Calculated properties

## amorphous silicon nitride with excess silicon and 13 at.% incorporated H (SiN:H, simulated as Si52N56H16), one Ar atom
transition-state theory on rev-vdW-DF2 on r²SCAN+rVV10 geometries results
remark: not checked against measurements; the glass is a bond-switching model; uncertain by an order of magnitude or more; a real film may be far more permeable
log10 of the permeability in mol/(m s Pa) (dilute gas, 25 °C, median over 5 cells): -104.5
log10 of the permeability in mol/(m s Pa) (dilute gas, 200 °C, median over 5 cells): -71.1
log10 of the permeability in mol/(m s Pa) (dilute gas, 400 °C, median over 5 cells): -54.2

## GeS2 glass, one CH4 molecule
transition-state theory on r²SCAN+rVV10 results
remark: not checked against measurements; a learned potential made the glass; uncertain by an order of magnitude or more; a real film may be far more permeable; in some cells the top is approximate, as no saddle converged, or what the saddle joins is unconfirmed, or the barrier is only a lower bound for its path, or one of the path's saddles is unconfirmed, so the barrier may be too low
log10 of the permeability in mol/(m s Pa) (dilute gas, 25 °C, median over 5 cells): -25.5
log10 of the permeability in mol/(m s Pa) (dilute gas, 200 °C, median over 5 cells): -21.3
log10 of the permeability in mol/(m s Pa) (dilute gas, 400 °C, median over 5 cells): -19.1

## SnO2 glass, one Ar atom
transition-state theory on rev-vdW-DF2 on r²SCAN+rVV10 geometries results
remark: not checked against measurements; a learned potential made the glass; uncertain by an order of magnitude or more; a real film may be far more permeable; in some cells a lower path may be missing, or what the saddle joins is unconfirmed, or the top is approximate, as no saddle converged
log10 of the permeability in mol/(m s Pa) (dilute gas, 25 °C, median over 5 cells): -94.1
log10 of the permeability in mol/(m s Pa) (dilute gas, 200 °C, median over 5 cells): -64.6
log10 of the permeability in mol/(m s Pa) (dilute gas, 400 °C, median over 5 cells): -49.6

## borosilicate glass with four B to 15 Si (modelled as Si30B8O72), one CO2 molecule
transition-state theory on PBE0-D3(BJ) on r²SCAN+rVV10 geometries results
remark: not checked against measurements; the glass is a bond-switching model; uncertain by an order of magnitude or more; a real film may be far more permeable
log10 of the permeability in mol/(m s Pa) (dilute gas, 200 °C, median over 5 cells): -26.3
log10 of the permeability in mol/(m s Pa) (dilute gas, 400 °C, median over 5 cells): -23.2
log10 of the permeability in mol/(m s Pa) (dilute gas, 900 °C, median over 5 cells): -19.9